Simulation summary

HSE06 run on zircon-type BiVO4 finished: K_0 = 124 GPa; vs observed: BiVO4 (C2/c): bulk modulus 150 GPa
HISS run on NaSr4B3N6 [Im-3m] finished: K_0 = 81 GPa
SevenNet-0 (machine-learned potential) run on Mn3FeIr12 [Im-3m] finished: K_0 = 276 GPa
MACE-MPA-0 (machine-learned potential) run on LaYAl2O6 [Imm2] finished: K_0 = 187 GPa
PET-OMat-S (machine-learned potential) run on TiVIn [I4mm] finished: K_0 = 103 GPa
PBEsol run on TiNi3Zn2 [P4/mmm] finished: K_0 = 169 GPa
r2SCAN run on ordered Ga0.25Al0.75Sb0.25P0.25As0.5 [Amm2] finished: K_0 = 72 GPa
HSE06 run on TaW7 [Pm-3] finished: K_0 = 307 GPa
PET-OMAD-S (machine-learned potential) run on TaNb3Ru4 [P4/mmm] finished: K_0 = 231 GPa
EAM (force field) run on PtAgCu2 [R-3m] finished: K_0 = 138 GPa
PBEsol run on YHfNi2Al4 [Amm2] finished: K_0 = 121 GPa
PET-OMat-S (machine-learned potential) run on LaZnGa3 [P21/m] finished: K_0 = 61 GPa
MACE-MPA-0 (machine-learned potential) run on La2AuGe [P4/mmm] finished: K_0 = 62 GPa
SevenNet-0+D3(BJ) (machine-learned potential) run on Na2PdCl6 [R-3] finished: K_0 = 18 GPa
SevenNet-l3i5 (machine-learned potential) run on LuBiO4 [P2/c] (remark: doubtful) finished: K_0 = 130 GPa
PET-MAD-S 1.6 (machine-learned potential) run on η-Ti3N2 finished: K_0 = 196 GPa
PET-MAD-S 1.6 (machine-learned potential) run on BaZnGa [Pnma] finished: K_0 = 32 GPa
MACE-MPA-0 (machine-learned potential) run on ordered Na0.25Li0.75RuO2 [C2/m] finished: K_0 = 159 GPa
EAM (force field) run on Co3NiPt4 [P1] finished: K_0 = 228 GPa
PBEsol run on Ti2NbPd [P4/mmm] finished: K_0 = 158 GPa
HSE06 run on gamma-MoC [P-6m2] finished: K_0 = 393 GPa
r2SCAN run on ordered BaMgSi0.5Ge0.5 [Pmc21] finished: K_0 = 34 GPa
PBEsol run on Ti8SnGeN4O2 [Imm2] finished: K_0 = 200 GPa
PET-OMat-S (machine-learned potential) run on CuAg3Zn2Sn2S8 [P1] finished: K_0 = 53 GPa
PBEsol run on FrNa2P [Pmmn] finished: K_0 = 16 GPa
r2SCAN run on RbAgO2 [Cmcm] finished: K_0 = 32 GPa
r2SCAN run on Sc5GeSe2S3 [C2/m] finished: K_0 = 79 GPa
PBEsol run on TiAg4 [Immm] (remark: doubtful: it relaxed to a cell whose proportions differ from the given one's by over 8%) finished: K_0 = 126 GPa
MACE-MPA-0+D3(BJ) (machine-learned potential) run on Ba2In2O5 [C2/m] finished: K_0 = 76 GPa
SevenNet-0 (machine-learned potential) run on Co6HfZrTiSi6 [Fmm2] finished: K_0 = 175 GPa
PBEsol run on WPd3 [Pmmn] finished: K_0 = 258 GPa
PET-MAD-S 1.6+D3(BJ) (machine-learned potential) run on Ca4SbTe2Br [Cccm] finished: K_0 = 37 GPa